DFT results

r2SCAN+rVV10 predicts that the band of the bend of CH bonded to two C (the 5th highest in wavenumber of 8 such; one mode per cell) at the reacting site after the step O-H* + SiPh(OMe)3 → O-SiPh(OMe)2* + MeOH on SiO₂(101) (α-cristobalite, 4.9 single silanols/nm²) (1.6 nm² cell) (remark: such values missed their lab check in r2SCAN+rVV10; the product may have lower forms) has a vibrational frequency in the harmonic approximation of 940 cm^-1 and a harmonic frequency of the deuterated isotopologue (D replacing H) of 770 cm^-1.
r2SCAN+rVV10 gives the band of the Si-H stretch of SiH bonded to three Ru (one mode per cell) at the reacting site after the step SiH3(NiPr2) → SiH3* + NiPr2* on clean (0001) surface of ruthenium (1.0 nm² cell) (remark: such values missed their lab check in r2SCAN+rVV10; the product may have lower forms) a vibrational frequency in the harmonic approximation of 2178 cm^-1, a Morse-corrected vibrational frequency of 2096 cm^-1 and a harmonic frequency of the deuterated isotopologue (D replacing H) of 1568 cm^-1.
PBEsol predicts that the band of the symmetric Si-O stretch of O bonded to C and Si (mixed with the motion of the slab's own bonds; the lower in wavenumber of 2 such; one mode per cell) at the reacting site after the step N-H* + Si(nPr)(OMe)3 → N-Si(nPr)(OMe)2* + MeOH on β-Si₃N₄(0001) with 6.0 NH₂/nm² and 6.0 NH/nm² (1.5 nm² cell) (remark: such values missed their lab check in r2SCAN+rVV10; the product may have lower forms; less sure, as it couples to atoms that were held) has a vibrational frequency in the harmonic approximation of 645 cm^-1.
r2SCAN+rVV10 predicts that the band of the wag of SiH2 bonded to two Si (one mode per cell) at the reacting site after the step Si2H6(g) → Si2H5* + H* (at two neighbouring top atoms (bare Si and bare Si)) on otherwise H-covered Si(111) (1.2 nm² cell) (remark: the product may have lower forms) has a vibrational frequency in the harmonic approximation of 706 cm^-1 and a harmonic frequency of the deuterated isotopologue (D replacing H) of 547 cm^-1.
r2SCAN+rVV10 gives a gain peak (mostly the scissor of CH2 bonded to Al and C) in the infrared difference spectrum (after less before, reacting groups only, field normal to the surface, 20 cm-1 line width) of the step O-H* + AlEt3 → O-AlEt2* + C2H6 on hydroxylated m-HfO₂(-111) (2.3 terminal OH and 2.3 μ-OH per nm²) (1.3 nm² cell) (remark: such values missed their lab check in r2SCAN+rVV10; the product may have lower forms) a vibrational frequency in the harmonic approximation of 1434 cm^-1.
PBEsol gives the band of the symmetric C-H stretch of CH2 bonded to C and Ir (one mode per cell) at the reacting site after the step Ru(EtCp)2 → C14H17Ru* + H* (Ru(EtCp)2 dissociates at a C-H bond of an ethyl's CH3) on clean (111) surface of iridium (1.0 nm² cell) (remark: such values missed their lab check in r2SCAN+rVV10; the product may have lower forms) a vibrational frequency in the harmonic approximation of 2906 cm^-1.
rev-vdW-DF2 predicts that the band of the skeletal bend at Y bonded to six O (mixed with the skeletal bend at Si bonded to three C and O; one mode per cell) at the reacting site after the step O-H* + SiMe3(NMe2) → O-SiMe3* + HNMe2 on hydroxylated (111) surface of bixbyite Y₂O₃ with a bridging OH density of 3.1 nm⁻² (1.9 nm² cell) (remark: such values missed their lab check in r2SCAN+rVV10; the product may have lower forms; less sure, as it couples to atoms that were held) has a vibrational frequency in the harmonic approximation of 306 cm^-1.
PBEsol gives the band of the bend of OH bonded to three Al (the higher in wavenumber of 2 such; 4 modes per cell) at the reacting site before the step O-H* + HfCl4 → O-HfCl3* + HCl on OH-terminated α-Al₂O₃(1-102) with 4.1 terminal OH nm⁻² and 4.1 bridging OH nm⁻² (1.2 nm² cell) (remark: such values missed their lab check in r2SCAN+rVV10) an intensity-weighted average harmonic wavenumber of 1275 cm^-1.
RPBE predicts that Si on Ge's site next to Si on Ge's site in diamond-cubic Ge in Fd-3m (at the measured lattice, charge 0, D3d symmetry, local vibrational mode: the 2nd highest of 3, shared by the defect's Si and Si, 2-fold degenerate) has a harmonic vibrational frequency (64-site supercell, single k-point) of 381 cm^-1.
r2SCAN+rVV10 predicts that the band of the rock of CH3 bonded to Mo and Si (mixed with the rock of CH3 bonded to Si; the highest in wavenumber of 3 such; one mode per cell) at the reacting site after the step SiMe3(NMe2) → SiMe3* + NMe2* on clean (110) surface of molybdenum (1.1 nm² cell) (remark: such values missed their lab check in r2SCAN+rVV10; the product may have lower forms) has a vibrational frequency in the harmonic approximation of 848 cm^-1 and a harmonic frequency of the deuterated isotopologue (D replacing H) of 684 cm^-1.
r2SCAN+rVV10 predicts that the band of the Ga-O stretch of OH bonded to Ga (one mode per cell) at the reacting site before the step O-H* + O-SiMe2(NMe2)* → (O)2SiMe2* + HNMe2 (earlier: SiMe2(NMe2)2 binds at O-H and loses NMe2 as HNMe2) on amorphous InGaZnO₄ surface with 6.9 OH groups per nm² (1.2 nm² cell) (remark: such values missed their lab check in r2SCAN+rVV10; one small patch, and a learned potential made the glass) has a vibrational frequency in the harmonic approximation of 620 cm^-1.
HSE06 gives C on S's site next to F on S's site in 2H-MoS2 in P63/mmc (2H polytype, at the measured lattice, charge -1, Cs symmetry, local vibrational mode: the 2nd highest of 4) a vibrational frequency in the harmonic approximation of 648 cm^-1.
r2SCAN+rVV10 predicts that the band of the Ga-O stretch of OH bonded to Ga (6 modes per cell) on GaAs(110) surface with each top-layer Ga capped by one OH and each top-layer As by one H (1.4 nm² cell) has an intensity-weighted average harmonic wavenumber of 632 cm^-1 and a harmonic frequency of the deuterated isotopologue (D replacing H) of 648 cm^-1.
r2SCAN gives the aluminum-boron pair (Al_Si–B_Si) in 3C-CSi (3C polytype, charge -1, Cs symmetry, local vibrational mode: the 2nd highest of 2, mainly a stretch of C-B, in a phonon gap) (remark: its lab check passed, but had no case like this) a vibrational frequency in the harmonic approximation of 693 cm^-1, a mode wavenumber in the harmonic approximation (defect B as B-10 rather than B-11) of 700 cm^-1 and a harmonic wavenumber for ¹²C → ¹³C isotopic substitution at a site 1.74 Å from the B atom of the defect of 678 cm^-1.
RPBE at r2SCAN's lattice gives Al on Zn's site next to In on Zn's site in zinc-blende ZnSe in F-43m (charge 0, Cs symmetry, local vibrational mode: the 2nd highest of 3) a harmonic vibrational frequency (64-site supercell, single k-point) of 334 cm^-1.
HSE06 at r2SCAN's lattice gives the boron-antimony pair (B_Si–Sb_Si) in zinc-blende Si₀.₅Ge₀.₅ (an ordered alloy, charge 0, Cs symmetry, local vibrational mode: the 3rd highest of 3) a harmonic vibrational frequency (64-site supercell, single k-point) of 542 cm^-1.